DFT results

Compound  Space group  Method  Density [g/cm³]  Energy above competing phases [meV/atom]  Cohesive energy [eV/atom]  States at Fermi level [per eV per atom]
tetragonal ThOsSi3  I4mm  r2SCAN meta-GGA  9.40  -30  6.28  0.29